DFT results

[HSE] Sr5Ga2F16 in Ccce: calculated minimum direct band gap = 8.71 eV, calculated Eg (with SOC) = 8.70 eV
[r²SCAN] La3Ta2As2N4 in I4/mmm: volume per atom = 18 Å^3/atom